Task: estimate the r2SCAN result for the (0001) face of rhombohedral Dy2O3 (space group R-3c).
Answer: surface formation energy 1.65 J m-2

Q: What does r2SCAN give for orthorhombic Tm5PdGe2 (space group Cmcm) (remark: 4f moments left out)?
A: The magnetization M is 0.00 μB/atom.

Task: estimate the r2SCAN+rVV10 result for the (11-1) face of monoclinic Cd8Sb2Te5 (space group C2/c) (remark: may be polar).
Answer: surface formation energy 0.43 J m-2

Task: estimate the r2SCAN+rVV10 result for monoclinic VSbO5 (space group P2/c).
Answer: magnetization M 0.00 μB/atom